Task: estimate the PET-OMat-S (machine-learned potential) result for GeSc<sub>2</sub>Se<sub>2</sub>Te<sub>2</sub> in I-4m2, No. 119 (-1.2% (001) biaxial strain).
Answer: energy relative to the unstrained structure 3.428 meV per atom and direction-averaged in-plane stress σ<sub>ip</sub> (positive for tension) -1.786 GPa

Task: estimate the PBE result for Ge3Si in P-4m2 (-0.75% uniaxial strain along [100]).
Answer: energy relative to the unstrained structure 0.538 meV per atom and uniaxial stress (tension positive) -0.971 GPa

Task: estimate the PW91 result for ZnCd<sub>2</sub>Te<sub>3</sub> in I-4m2, No. 119 (-1% (001) biaxial strain).
Answer: energy relative to the unstrained structure 0.894 meV per atom and direction-averaged in-plane stress σ<sub>ip</sub> (positive for tension) -0.402 GPa

Task: estimate the SevenNet-l3i5 (machine-learned potential) result for Al<sub>2</sub>GaNi<sub>9</sub> in P4/mmm, No. 123 (+2% [100] uniaxial strain).
Answer: energy relative to the unstrained structure 1.658 meV per atom and uniaxial stress (tension positive) 2.405 GPa

Q: What does PET-OMat-S+D3(BJ) (machine-learned potential) give for ScSb<sub>3</sub>Se<sub>4</sub>Te<sub>2</sub> in R3m, No. 160 (+1% (0001) biaxial strain)?
A: The energy relative to the unstrained structure is 1.242 meV per atom and the direction-averaged in-plane stress σ<sub>ip</sub> (positive for tension) is 0.717 GPa.

Task: estimate the PET-OMAD-S (machine-learned potential) result for TiMo in Cmmm (+3.38% shear strain between [100] and [010]).
Answer: energy relative to the unstrained structure 1.781 meV per atom and τ 1.135 GPa

Task: estimate the r2SCAN result for ZnTe (-4.5% [110] uniaxial strain).
Answer: energy relative to the unstrained structure 13.36 meV per atom and uniaxial stress (tension positive) -3.401 GPa

Q: What does PBEsol give for an isolated sheet of GaInSe<sub>2</sub> (in-plane ε<sub>xx</sub> = ε<sub>yy</sub> = +1%)?
A: The energy relative to the unstrained structure is 1.470 meV per atom and the average in-plane stress (tensile positive) is 0.781 N/m.

Task: estimate the PBEsol result for an isolated sheet of Bi<sub>3</sub>SbTe<sub>6</sub> (uniaxial strain ε<sub>xx</sub> = +0.5%, x ∥ shortest lattice vector).
Answer: energy relative to the unstrained structure 0.103 meV per atom and 2D uniaxial stress σ (positive in tension) 0.265 N/m

Task: estimate the SevenNet-l3i5+D3(BJ) (machine-learned potential) result for Ga<sub>3</sub>InSe<sub>4</sub> in P3m1, No. 156 ((0001) biaxial strain, ε<sub>∥</sub> = -1.5%, ε<sub>⊥</sub> = 0).
Answer: energy relative to the unstrained structure 4.054 meV per atom and direction-averaged in-plane stress σ<sub>ip</sub> (positive for tension) -1.750 GPa

Q: What does SevenNet-0 (machine-learned potential) give for WSnO<sub>5</sub> in Pm, No. 6 ((001) biaxial strain, ε<sub>∥</sub> = +1.5%, ε<sub>⊥</sub> = 0)?
A: The energy relative to the unstrained structure is 7.902 meV per atom and the direction-averaged in-plane stress σ<sub>ip</sub> (positive for tension) is 5.717 GPa.

Q: What does MACE-MPA-0 (machine-learned potential) give for hydrophilite (CaCl<sub>2</sub>) (+2% (100) biaxial strain) (remark: doubtful)?
A: The energy relative to the unstrained structure is 2.832 meV per atom and the direction-averaged in-plane stress σ<sub>ip</sub> (positive for tension) is 0.743 GPa.

Task: estimate the PBE result for InAlAg<sub>2</sub>Te<sub>4</sub> in I-4, No. 82 (+0.8% (001) biaxial strain).
Answer: energy relative to the unstrained structure 0.453 meV per atom and direction-averaged in-plane stress σ<sub>ip</sub> (positive for tension) 0.321 GPa

Q: What does PET-MAD-S 1.6 (machine-learned potential) give for VNbTi<sub>2</sub>Si<sub>4</sub> in Pmmm, No. 47 (+1.5% (001) biaxial strain)?
A: The energy relative to the unstrained structure is 3.322 meV per atom and the direction-averaged in-plane stress σ<sub>ip</sub> (positive for tension) is 2.446 GPa.

Q: What does PET-OMAD-S (machine-learned potential) give for TiN (+0.5% [111] uniaxial strain)?
A: The energy relative to the unstrained structure is 0.259 meV per atom and the uniaxial stress (tension positive) is 1.776 GPa.

Q: What does PET-OMat-S (machine-learned potential) give for GaN (+2% [1-100] uniaxial strain)?
A: The energy relative to the unstrained structure is 4.356 meV per atom and the uniaxial stress (tension positive) is 5.884 GPa.